Calculated properties

| Formula | Case | Theory | Remark | Result |
|---|---|---|---|---|
| amorphous Ga-Zn mixed oxide with a molar Ga-to-Zn ratio of 1:2 | O atom (neighbours Ga at 1.87 Å (which has 4 O), Zn at 2.01 Å (4 O), Zn at 2.06 Å (4 O), Zn at 2.12 Å (5 O)), non-defective cell, melt-quench realization 4, spectrum broadened by 1 eV, photon energies calibrated using the experimental ZnO peak | r2SCAN with a full core hole | not checked against measurements; a learned potential made the glass | peak cross-section of the O K-edge absorption (1st of 3 peaks) 1.30 Mb; peak cross-section of the O K-edge absorption (2nd of 3 peaks) 0.57 Mb; peak cross-section of the O K-edge absorption (3rd of 3 peaks) 0.56 Mb |
| amorphous Ga-Zn mixed oxide with a molar Ga-to-Zn ratio of 2:1 | O atom (neighbours Ga at 1.82 Å (which has 4 O), Ga at 1.87 Å (5 O), Ga at 1.92 Å (4 O)), non-defective cell, melt-quench realization 3, spectrum broadened by 1 eV, photon energies calibrated using the experimental ZnO peak | r2SCAN with half a core hole | not checked against measurements; a learned potential made the glass | peak cross-section of the O K-edge absorption (1st of 2 peaks) 0.86 Mb; peak cross-section of the O K-edge absorption (2nd of 2 peaks) 1.46 Mb |
| a-InGaZnO4 at a low density of 4.75 g/cm³ | O atom (neighbours Ga at 1.94 Å (which has 4 O), Zn at 2.07 Å (4 O), In at 2.08 Å (4 O), Zn at 2.18 Å (4 O)), non-defective cell, melt-quench realization 8, spectrum broadened by 1 eV, photon energies calibrated using the experimental ZnO peak | r2SCAN with half a core hole | not checked against measurements; a learned potential made the glass | peak cross-section of the O K-edge absorption (1st of 2 peaks) 1.20 Mb; peak cross-section of the O K-edge absorption (2nd of 2 peaks) 0.66 Mb |